With HSE06 hybrid DFT, we obtain for a Si vacancy complexed with an O-on-C substitution in zinc blende SiC (3C polytype, q = +1, S = 3/2, near-C3v symmetry) (remark: a state with opposed spins is lower; not HSE06's ground state) a net unpaired spin on all carbon atoms combined of 2.82 electrons, a net unpaired spin on all oxygen atoms combined of 0.02 electrons and a net unpaired spin on all silicon atoms combined of 0.16 electrons.